a collision-limit estimate on ωB97M(2)//PBE0-D3(BJ) run on the gas-phase reaction CuCp(PF3) → CuCp + PF3 (remark: not checked against measurements) finished: upper-limit estimate of log10(k∞ / s⁻¹) at T = 200 °C = -4.5, upper-limit estimate of log10(k∞ / s⁻¹) at T = 300 °C = -0.3, upper-limit estimate of log10(k∞ / s⁻¹) at T = 400 °C = 2.5
a collision-limit estimate on ωB97M-V//PBE0-D3(BJ) run on gas-phase reaction Ir(hfac)(CO)2 → Ir(CO)2 + hfac, hfac: hexafluoroacetylacetonato (remark: not checked against measurements; spin-orbit coupling is treated only roughly) finished: upper-limit estimate of log10(k∞ / s⁻¹) at T = 200 °C = -27.1, upper-limit estimate of log10(k∞ / s⁻¹) at T = 300 °C = -18.7, upper-limit estimate of log10(k∞ / s⁻¹) at T = 400 °C = -12.9
a collision-limit estimate on ωB97M(2)//PBE0-D3(BJ) run on gas-phase reaction Hf(OMe)3(SMe) → Hf(OMe)3 + SMe (remark: not checked against measurements) finished: upper-limit estimate of log10(k∞ / s⁻¹) at T = 200 °C = -20.8, upper-limit estimate of log10(k∞ / s⁻¹) at T = 300 °C = -13.6, upper-limit estimate of log10(k∞ / s⁻¹) at T = 400 °C = -8.5
a collision-limit estimate on ωB97M-V//PBE0-D3(BJ) run on gas-phase reaction GaCl(NMe2)2 → Ga(NMe2)2 + Cl (remark: not checked against measurements) finished: upper-limit estimate of log10(k∞ / s⁻¹) at T = 200 °C = -32.0, upper-limit estimate of log10(k∞ / s⁻¹) at T = 300 °C = -23.4, upper-limit estimate of log10(k∞ / s⁻¹) at T = 400 °C = -17.4
a collision-limit estimate on ωB97M(2)//PBE0-D3(BJ) run on gas-phase reaction TeCl(OtBu) → TeCl + OtBu (remark: not checked against measurements; spin-orbit coupling is treated only roughly) finished: upper-limit estimate of log10(k∞ / s⁻¹) at T = 200 °C = -7.6, upper-limit estimate of log10(k∞ / s⁻¹) at T = 300 °C = -3.1, upper-limit estimate of log10(k∞ / s⁻¹) at T = 400 °C = 0.1
a collision-limit estimate on r2SCAN-D4//PBE0-D3(BJ) run on the gas-phase reaction Ir(hfac)(CO)2 → Ir(hfac)(CO) + CO, hfac: hexafluoroacetylacetonato (remark: not checked against measurements) finished: upper-limit estimate of log10(k∞ / s⁻¹) at T = 200 °C = -15.8, upper-limit estimate of log10(k∞ / s⁻¹) at T = 300 °C = -9.8, upper-limit estimate of log10(k∞ / s⁻¹) at T = 400 °C = -5.6
a collision-limit estimate on r2SCAN-D4//PBE0-D3(BJ) run on gas-phase reaction RhCp(CO)2 → RhCp(CO) + CO (remark: not checked against measurements; the program warned about an electronic state; a ground state's spin is unsure) finished: upper-limit estimate of log10(k∞ / s⁻¹) at T = 200 °C = -9.8, upper-limit estimate of log10(k∞ / s⁻¹) at T = 300 °C = -5.0, upper-limit estimate of log10(k∞ / s⁻¹) at T = 400 °C = -1.6
a collision-limit estimate on r2SCAN-D4//PBE0-D3(BJ) run on gas-phase reaction Cr(C2Me2)(CO)5 → Cr(C2Me2)(CO)4 + CO, C2Me2: 2-butyne (remark: not checked against measurements) finished: upper-limit estimate of log10(k∞ / s⁻¹) at T = 200 °C = 9.2, upper-limit estimate of log10(k∞ / s⁻¹) at T = 300 °C = 10.6, upper-limit estimate of log10(k∞ / s⁻¹) at T = 400 °C = 11.6